Simulation summary

| formula | symmetry | system | functional | electric field gradient V<sub>zz</sub> at the Fe site [10²¹ V/m²] | Fe quadrupolar asymmetry parameter η<sub>Q</sub> |
|---|---|---|---|---|---|
| orthorhombic MnFeAlB<sub>2</sub> | Cmcm, orthorhombic | element: Fe | r2SCAN | 0.55 | 0.63 |